A neutral Ga interstitial in LuGa3 (space group Pm-3m) (32-atom cell) was studied in r²SCAN (remark: doubtful), where its average DOS within approximately ±0.4 eV of the Fermi level equals 0.308 states/eV per atom.
The P(C) (q = 0) defect in Nb₂CP MAX phase (simulation box of 32 atoms) was studied in r²SCAN, where its mean outward relaxation of the nearest neighbours around the defect equals 0.165 angstrom and its maximum atomic displacement in the host lattice equals 0.168 angstrom.
Within GGA-PBE, the Al(Zn) defect in ordered Mg₀.₅Zn₀.₅O (space group P3m1) (sublattice concentration 1/9) is found to have an a-axis length of 3.297 angstrom, a c of 5.210 angstrom, a mean distance between the dopant and its 4 nearest neighbours of 1.815 angstrom and a relative change in volume per atom of 0.064 %.
Within GGA-PBE, InAlAsSb (112̄0) (space group P3m1) (10.8 Å thick film) is found to have a computed smallest direct gap of 0.821 eV.
Within GGA-PBE, the Sc(Hf) defect in HfNi₂Si₂ (space group I4/mmm) (sublattice concentration 1/5) is found to have an average DOS within approximately ±0.4 eV of the Fermi level of 0.552 states/eV per atom.
Within GGA-PBE, the In(Hg) defect in LiHgP (space group R3m) (+3% (111) epitaxial strain, dopant fraction 1/8) is found to have an a-axis length of 4.486 angstrom, a c of 10.55 angstrom, a mean distance between the dopant and its 4 nearest neighbours of 2.667 angstrom and a relative change in volume per atom of 0.522 %.
Within GGA-PBE, CoAuSi₂ (010) (space group Pmn2₁) (5.5 Å thick film) is found to have an average nearest-neighbour interatomic distance of 2.331 angstrom, a geometric slab thickness excluding atomic radii of 4.066 angstrom and a closest atom–atom distance of 2.239 angstrom.
Ge substituting for Ga in calcite-type GaBO3 (space group R-3c) (1 in 8) was studied in rVV10, where its M_tot per cell equals 0.997 μ_B and its maximum spin magnetic moment on a single atom equals 0.347 μ_B.
Within DFT-LDA, Pd (111) (8.9 Å thick film) (remark: doubtful: it includes the strain energy of another functional's geometry) is found to have a surface formation energy of 1.94 J m-2. When Pd (fcc, Fm-3m) is measured, the mean surface energy is 2.1 J/m².
A neutral Ga-on-In antisite in InGaS2 (space group R3m) (28-atom cell, from the pure elements) was studied in r²SCAN (remark: doubtful: it includes the strain energy of another functional's geometry), where its defect formation enthalpy ΔH_f equals -0.33 eV.
Within GGA-PBE, ZnSnO₃ (001) (space group C2/m) (7.7 Å thick film) is found to have a CBM depth below vacuum of 6.02 eV.
Within GGA-PBEsol, ScIn2Cu3O6 (space group C2/m) (remark: doubtful) is found to have an ε_∞ (isotropic average) of 5.646 and a directionally averaged long-wavelength refractive index of 2.376.
Zr₃WRu₂Si₃ (010) (space group Amm2) (11.9 Å thick film) was studied in r²SCAN, where its average DOS within approximately ±0.2 eV of the Fermi level equals 0.586 states/eV per atom.
ordered Sb₂Se₀.₅Te₂.₅ (space group C2/m) was studied in r²SCAN, where its computed E_gap (HOMO-LUMO) equals 0.000 eV.
Ga2SeS (space group R3m) was studied in HSE, where its computed width of the largest electronic gap close to E_F equals 2.063 eV and its computed E_gap (HOMO-LUMO) equals 2.063 eV.
A 2D sheet of Hf₂ZrTiS₈ (space group P2/m) (2-layer) was studied in vdW-DF-C09, where its valence band maximum below the vacuum level equals 6.20 eV.